First-principles data

With one-shot HSE06 on r2SCAN+rVV10 orbitals and geometries, we obtain for a Pca2_1 ZrO₂ (111) slab in vacuum (5 cation layers) (polar axis c, in-plane lattice relaxed, with areas as cut, with 1 × (OH⁻ added on the positive face and H⁺ added on the negative face) per 46 Å² cell) (remark: not checked against measurements) a surface energy per unit area (mean of both faces, relative to the crystal and free H2O at 0 K) of 0.84 J/m^2, an excess energy over the bulk monoclinic (P21/c) polymorph and free H₂O molecules at 0 K of 303.3 meV per cation, a polymorph energy of the bulk from which the slab was cut, measured from the monoclinic (P21/c) bulk of 62.4 meV per cation and a H₂O adsorption energy per pair of charges placed on the faces, relative to the clean slab (negative if exothermic) of -2.046 eV.

Calculations on a Pca2_1 Hf₀.₅Zr₀.₅O₂ (011) slab in vacuum (6 cation layers) (c as the polar axis, Hf layers alternating with Zr layers, 37 Å² surface cell with 3 H₂O added to each side and 1 H⁺ removed from the positive side and placed on the negative side) with PBEsol on r2SCAN+rVV10 geometries (remark: not checked against measurements) yield a surface energy per unit area (mean of both faces, relative to the crystal and free H2O at 0 K) of -0.24 J/m^2, an excess energy over the bulk monoclinic (P21/c) polymorph and free H₂O molecules at 0 K of -38.3 meV per cation, a polymorph energy of the bulk from which the slab was cut, measured from the monoclinic (P21/c) bulk of 55.2 meV per cation and a H₂O adsorption energy per cell relative to the bare film (negative = favorable) of -9.313 eV.